[r2SCAN] V2GaC (P63/mmc), (10-10) surface, 7.5 Å film: average nearest-neighbor distance = 2.143 Å, slab thickness d between the centres of the outermost atoms = 6.764 Å, separation of the closest pair of atoms = 1.956 Å
[r2SCAN] Ti2Pt3Zn2(0001) (No. 166), 13.2 Å slab: average nearest-neighbor distance = 2.565 Å, slab thickness d between the centres of the outermost atoms = 11.74 Å, separation of the closest pair of atoms = 2.526 Å
[PBEsol] Po (R-3m), (10-10) surface, 5.5 Å film: average nearest-neighbor distance = 2.863 Å, slab thickness d between the centres of the outermost atoms = 3.721 Å, separation of the closest pair of atoms = 2.863 Å
[PBEsol] Fe2Co5Ge (Pbam), (100) surface, 7.3 Å film: average nearest-neighbor distance = 2.345 Å, slab thickness d between the centres of the outermost atoms = 6.549 Å, separation of the closest pair of atoms = 2.307 Å
[HSE06] Li5CuO4(100) (No. 12), 4.5 Å slab: average nearest-neighbor distance = 1.752 Å, slab thickness d between the centres of the outermost atoms = 4.055 Å, separation of the closest pair of atoms = 1.738 Å
[HSE06] Sc2Ga3AlN6(010) (No. 65), 19.2 Å slab: average nearest-neighbor distance = 2.071 Å, slab thickness d between the centres of the outermost atoms = 17.05 Å, separation of the closest pair of atoms = 1.991 Å
[HSE06] scheelite ScVO4(001), 7.9 Å slab: average nearest-neighbor distance = 1.773 Å, slab thickness d between the centres of the outermost atoms = 7.105 Å, separation of the closest pair of atoms = 1.677 Å
[PBEsol] BaCa2Mg, (110)-oriented slab, film thickness ~12 Å, plane indexed on the ordered lattice, Sr replacing the outermost Ca atoms: average nearest-neighbor distance = 3.523 Å, thickness d from the bottommost to the topmost atom = 9.199 Å, dNN between a substituted site and the rest of the film = 3.388 Å
[HSE06] KTiPSe5 (C2/m), (110) surface, 13.5 Å film: average nearest-neighbor distance = 2.376 Å, slab thickness d between the centres of the outermost atoms = 13.00 Å, separation of the closest pair of atoms = 2.144 Å
[r2SCAN] ordered Cd0.75Hg0.25O(110) (No. 31), 9.6 Å slab: average nearest-neighbor distance = 2.122 Å, slab thickness d between the centres of the outermost atoms = 8.919 Å, separation of the closest pair of atoms = 2.005 Å
[r2SCAN] RhCu2 (P-3m1), (0001) surface, 18.8 Å film: average nearest-neighbor distance = 2.559 Å, slab thickness d between the centres of the outermost atoms = 16.78 Å, separation of the closest pair of atoms = 2.503 Å
[r2SCAN] TaPd8(100) (No. 139), 16.5 Å slab: average nearest-neighbor distance = 2.702 Å, slab thickness d between the centres of the outermost atoms = 15.11 Å, separation of the closest pair of atoms = 2.670 Å
[r2SCAN] CoAg3Cu2 (P3m1), (11-20) surface, 4.1 Å film: average nearest-neighbor distance = 2.524 Å, slab thickness d between the centres of the outermost atoms = 2.894 Å, separation of the closest pair of atoms = 2.083 Å
[r2SCAN] Sc3SiSe2(100) (No. 71), 7.6 Å slab: average nearest-neighbor distance = 2.630 Å, slab thickness d between the centres of the outermost atoms = 6.105 Å, separation of the closest pair of atoms = 2.539 Å
[r2SCAN] La6Co2N (C2/m), (110) surface, 11.2 Å film: average nearest-neighbor distance = 2.404 Å, slab thickness d between the centres of the outermost atoms = 9.719 Å, separation of the closest pair of atoms = 2.212 Å
[r2SCAN] Ti2VSi3(010) (No. 38), 7.5 Å slab: average nearest-neighbor distance = 2.493 Å, slab thickness d between the centres of the outermost atoms = 5.933 Å, separation of the closest pair of atoms = 2.357 Å
[PBEsol] Ir2CoAl(11-20) (No. 156), 6.8 Å slab: average nearest-neighbor distance = 2.453 Å, slab thickness d between the centres of the outermost atoms = 5.645 Å, separation of the closest pair of atoms = 2.365 Å
[PBEsol] KGeF3, (100) film, about 14 Å thick (on the ordered crystal's own axes), with Na for the outermost K: average nearest-neighbor distance = 1.992 Å, thickness d from the bottommost to the topmost atom = 11.81 Å, dNN between a substituted site and the rest of the film = 2.292 Å
[r2SCAN] TiB (Cmcm), (100) surface, 6.5 Å film: average nearest-neighbor distance = 2.013 Å, slab thickness d between the centres of the outermost atoms = 4.814 Å, separation of the closest pair of atoms = 1.730 Å
[PBEsol] Ca4ZrPd5, (110)-oriented slab, t_film ≈ 10 Å, surface ∥ parent {110}_cubic, outermost Ca → Cd: average nearest-neighbor distance = 2.737 Å, thickness d from the bottommost to the topmost atom = 7.071 Å, dNN between a substituted site and the rest of the film = 2.767 Å
[PBEsol] HgBiAs, (11-20)-oriented slab, thickness ≈ 8 Å, In substituted for the outermost Hg: average nearest-neighbor distance = 2.808 Å, thickness d from the bottommost to the topmost atom = 6.480 Å, dNN between a substituted site and the rest of the film = 3.017 Å
[r2SCAN] MgScZr2(110) (No. 25), 5.1 Å slab: average nearest-neighbor distance = 2.936 Å, slab thickness d between the centres of the outermost atoms = 2.719 Å, separation of the closest pair of atoms = 2.789 Å
[PBEsol] fluorite NpO2(110), 9.4 Å slab: average nearest-neighbor distance = 2.238 Å, slab thickness d between the centres of the outermost atoms = 7.458 Å, separation of the closest pair of atoms = 2.188 Å
[HSE06] Sr5CaO6 (C2/m), (010) surface, 10.8 Å film: average nearest-neighbor distance = 2.392 Å, slab thickness d between the centres of the outermost atoms = 8.839 Å, separation of the closest pair of atoms = 2.268 Å
[r2SCAN] HfCrAl4(001) (No. 51), 6.6 Å slab: average nearest-neighbor distance = 2.671 Å, slab thickness d between the centres of the outermost atoms = 4.347 Å, separation of the closest pair of atoms = 2.582 Å
[PBEsol] Mg2MnPd3 (P-3m1), (10-10) surface, 7.6 Å film (remark: not the ground state): average nearest-neighbor distance = 2.590 Å, slab thickness d between the centres of the outermost atoms = 6.436 Å, separation of the closest pair of atoms = 2.500 Å
[r2SCAN] Zr3PdZn2(101) (No. 123), 12.5 Å slab: average nearest-neighbor distance = 2.786 Å, slab thickness d between the centres of the outermost atoms = 12.23 Å, separation of the closest pair of atoms = 2.715 Å
[r2SCAN] La3CoBi (I4/mcm), (100) surface, 11.2 Å film: average nearest-neighbor distance = 2.712 Å, slab thickness d between the centres of the outermost atoms = 10.42 Å, separation of the closest pair of atoms = 2.276 Å
[r2SCAN] Sc6S5 (C2/m), (110) surface, 10.3 Å film: average nearest-neighbor distance = 2.497 Å, slab thickness d between the centres of the outermost atoms = 9.117 Å, separation of the closest pair of atoms = 2.426 Å
[HSE06+D3] ZrSe2I2 (No. 12), two-dimensional (2D) nanosheet, 1-layer slab: average nearest-neighbor distance = 2.652 Å, thickness d from the bottommost to the topmost atom = 4.269 Å, unit-cell parameter a = 7.317 Å, unit-cell parameter b = 12.75 Å
[r2SCAN] VMo8(110) (No. 139), 13.2 Å slab: average nearest-neighbor distance = 2.646 Å, slab thickness d between the centres of the outermost atoms = 10.87 Å, separation of the closest pair of atoms = 2.618 Å
[PBEsol] NiCu2Al2, (0001)-oriented slab, film thickness ~10 Å, plane indexed on the ordered lattice, Mg replacing the outermost Al atoms: average nearest-neighbor distance = 2.553 Å, thickness d from the bottommost to the topmost atom = 8.365 Å, dNN between a substituted site and the rest of the film = 2.737 Å